DFT results

Compound	Space group	System	Theory	Remark	Result	experiment
tetragonal SnZr2GeO8	No. 115	-	GGA-PBE	-	hole mass (harmonic mean over directions) 1.521 m_e	-
monoclinic Sn2Ge2SeTe3	No. 8	+1.6% [001] uniaxial strain, lateral dimensions fixed	AM05	doubtful	hole mass (harmonic mean over directions) 0.319 m_e	-
monoclinic OsSbSe	No. 14	under biaxial strain of +1.6% in the (001) plane	PW91	doubtful	hole mass (harmonic mean over directions) 1.130 m_e	-
tetragonal HfZrGe2O8	No. 82	under biaxial strain of +0.8% in the (001) plane	GGA-PBE	doubtful	hole mass (harmonic mean over directions) 4.457 m_e	-
NaCl-type rubidium chloride	-	-	GGA-PBE	doubtful	hole mass (harmonic mean over directions) 1.907 m_e	-
monoclinic GaAl2BN4	No. 6	-	GGA-PBE	-	hole mass (harmonic mean over directions) 0.679 m_e	-
monoclinic Sc2AlGaO6	No. 8	under biaxial strain of -1.2% in the (010) plane	optB88-vdW	doubtful	hole mass (harmonic mean over directions) 1.962 m_e	-
hexagonal KLiSe2	No. 194	-	GGA-PBEsol	-	hole mass (harmonic mean over directions) 0.833 m_e	-
tetragonal indium orthovanadate (InVO4)	No. 88	at the lattice parameters of YVO4	GGA-PBEsol	-	hole mass (harmonic mean over directions) 1.919 m_e	-
orthorhombic CuTa3O8	No. 59	-	GGA-PBEsol	doubtful	hole mass (harmonic mean over directions) 5.419 m_e	-
molybdenum(IV) selenide (MoSe2)	-	atomically thin sheet	GGA-PBE	-	hole mass (harmonic mean over directions) 0.636 m_e; mean in-plane Young's modulus of the sheet 103.7 N/m	-
Li2TaNbO6	C2	-0.5% uniaxial strain along [001]	GGA-PBE	doubtful	hole mass (harmonic mean over directions) 1.496 m_e	-
titanium(IV) oxide(B)	-	-	SCAN	-	hole mass (harmonic mean over directions) 3.762 m_e	TiO2 (anatase, I41/amd): hole mass 0.8 m_e
Hf2ZrTiO8	P-42m	-4.5% biaxial strain in the (001) plane	GGA-PBE	doubtful	hole mass (harmonic mean over directions) 2.598 m_e; energy relative to the unstrained cell 65.89 meV/atom	-
Ga2AlP3	C222	+3% biaxial strain in the (010) plane, other dimensions held	GGA-PBE	-	hole mass (harmonic mean over directions) 0.228 m_e; energy relative to the unstrained cell 19.04 meV/atom; mean in-plane stress, positive in tension 4.715 GPa	-
orthorhombic KLaTi2O6	No. 38	+3.6% shear, axes [001] and [100]	r2SCAN+rVV10	doubtful	hole mass (harmonic mean over directions) 1.276 m_e	-
tetragonal ScBiO2S	No. 107	-	GGA-PBEsol	-	hole mass (harmonic mean over directions) 0.642 m_e	-
monoclinic GeSi4C5	No. 8	at p = 8 GPa	GFN1-xTB (tight binding)	-	hole mass (harmonic mean over directions) 0.706 m_e	-
monoclinic BaSrHfTiO6	No. 8	uniaxially strained by +1% along [001]	r²SCAN	doubtful	hole mass (harmonic mean over directions) 1.304 m_e	-
Zr3N2O3	Cmc21	-2.25% biaxial strain in the (001) plane	GGA-PBE	-	hole mass (harmonic mean over directions) 1.618 m_e; energy relative to the unstrained cell 17.01 meV/atom; mean in-plane stress, positive in tension -8.268 GPa	-
Ba3Ti2SnO9	Pmm2	+3% uniaxial strain along [010]	GGA-PBEsol	doubtful	hole mass (harmonic mean over directions) 1.163 m_e	-
rhombohedral ScInN2	No. 166	-	GGA-PBEsol	-	hole mass (harmonic mean over directions) 0.398 m_e	-
LiZn2InSe4	I-42m	-	GGA-PBE	-	hole mass (harmonic mean over directions) 0.331 m_e	-
Hf3N2O3	Cmcm	-2.25% uniaxial strain along [100], other dimensions held	r²SCAN	-	hole mass (harmonic mean over directions) 0.891 m_e; energy relative to the unstrained cell 7.652 meV/atom; uniaxial stress, positive in tension -7.981 GPa	-